We ran HSE06-D3(BJ)//r2SCAN+rVV10 on the reaction N-H* + MoO2Cl2 → N-MoO2Cl* + HCl at a full inhibitor layer of butyltrihydroxysilane (bound by Si(nBu)(OH)3 + NH2* → SiC4H11O3* + NH3; 3.4 per nm²), less one molecule per cell, on amorphous Si3N4 with surface densities of 4.3 NH2 and 4.3 NH per nm² (1.16 nm² of surface per supercell) (remark: not checked against measurements; an unconfirmed saddle; its edge-sharing tetrahedra may be unusually reactive; one patch of a glass that a learned potential made; the reference layer relaxed to a lower form; the slab has a lower form) and found that its ETS − E(separated reactants) is -1.07 eV and its transition-state energy relative to the adsorbed state is 0.31 eV. We ran ωB97M-V/SMD//B3LYP-D4 on the aqueous cleavage of the Si-N bond of Si(OH)3-NHBH2 (a cluster model of SiBN) by HF with H3O⁺ (3 further explicit waters, etchant at 1 mol/L, its parts already together, associative path) (remark: this method missed its lab check) and found that its complexation free energy at 25 °C (reactant complex minus separated reactants) is 27.5 kJ/mol, its Gibbs free energy of the first transition state (Si-F bond formation and 3 H transfers) relative to the separated reactants at 25 °C is 61.6 kJ/mol, its ΔG of the first intermediate (adduct) vs. separated reactants at 25 °C is 15.5 kJ/mol, its Gibbs free energy of TS2 (2 H transfers) relative to the separated reactants at 25 °C is 60.3 kJ/mol, its G(INT2, adduct) − G(separated reactants) at 25 °C is 51.0 kJ/mol and its ΔG(INT3, adduct) vs. separated reactants at 25 °C is 15.4 kJ/mol.